crystal  symmetry  case  functional  remark  result
trigonal Y3RuAl3Sn2  P31m  neutral Y vacancy (VY), 27 atoms/cell  PBEsol  -  electronic DOS in a window of about ±0.4 eV centered on the Fermi energy 0.483 states/eV per atom
monoclinic Hf2S3Te  C2/m  freestanding sheet, thickness of 2 layers  HSE06+D3  -  energy of cleavage 0.26 J m⁻²
monoclinic SrCa3Au2P2  Cm  -  PBEsol  doubtful: it relaxed to a cell whose proportions differ from the given one's by over 8%  harmonic mean of the directional hole effective masses 1.242 m₀; max. Γ phonon freq. (computed cell) 279.9 cm-1; excess enthalpy over a mechanical mixture of R3m Sr2AuP and R3m Ca2AuP 5.376 meV per atom
trigonal Pd2TeSe6  P-31m  (11-20) face, film thickness 13.4 Å  HSE12s  -  IP 5.46 eV
Ti4AlSb  C2/m  (110) surface, 6.8 Å film  HSE06  -  electronic DOS in a window of about ±0.2 eV centered on the Fermi energy 0.625 states/eV per atom
monoclinic Al4Ga2PN5  C2  -  rMS-RPBEl  doubtful: it includes the strain energy of another functional's geometry  excess enthalpy over a mechanical mixture of Immm Al2GaP3 and Immm Al2GaN3 216.6 meV per atom
β-Ti3Au  Pm-3n  -  PBEsol  doubtful: the average over energy may be far from the value at the Fermi level itself, and can even change the other way  electronic DOS in a window of about ±0.4 eV centered on the Fermi energy 1.084 states/eV per atom
monoclinic NiBiF5  C2/c  -  vdW-DF2  not the ground state  maximum site-projected spin moment 1.700 μ_B
Au8Cu  I4/mmm  -  r2SCAN  -  electronic DOS in a window of about ±0.4 eV centered on the Fermi energy 0.268 states/eV per atom
chalcopyrite AgGaTe2  -  Ni at the Ag position (NiAg), on 1 of 8 sublattice sites  LDA  -  net spin magnetic moment per cell 1 μ_B; maximum site-projected spin moment 0.647 μ_B
tetragonal Ba2CaCu2ZnO6  P4/mmm  (101) face, film thickness 11.0 Å  WC  -  work function φ 3.25 eV
rhombohedral SrTa3O6  R3m  W at the Ta position (WTa), on 1 of 15 sublattice sites  vdW-DF-cx  -  electronic DOS in a window of about ±0.4 eV centered on the Fermi energy 0.390 states/eV per atom